| Crystal | Symmetry | System | Method | Result |
|---|---|---|---|---|
| Nd2MnO4 | I4/mmm | fixed Nd2CuO4 cell | PBEsol+SOC | net magnetization 1.31 Bohr magnetons per atom |
| BaSe2S | P-421m | - | HSE06 hybrid DFT | unit-cell parameter a 7.177 Å; unit cell dimension c 4.352 Å; mass density 4.850 g/cc; average nearest-neighbour interatomic distance 2.501 Å |
| In3GaAl6As6Sb4 | C2 | +2% [100] uniaxial strain | HSE06 hybrid DFT | theoretical energy band gap 1.31 eV |
| Sc4Co2NiZn | R-3m | - | WC | DOS within ~0.2 eV of EF 0.710 states/eV per atom |
| C2HCl5 | Pnma | +0.8% [001] uniaxial strain | HSE06+D3(BJ) | conduction-band effective mass 1.83 m_0 |
| In3Ag2Co2Sb3 | P3m1 | uniaxial [1-100] strain of -3.6%, laterally clamped | MS-PBEl | DOS within ~0.2 eV of EF 0.481 states/eV per atom |
| LiAs3O8 | C2/m | - | MACE-MPA-0 (machine-learned potential) | average volume per atom 12.5 Å³ per atom |
| Na3CrH6 | C2/m | - | GAM | net magnetization 0.30 Bohr magnetons per atom |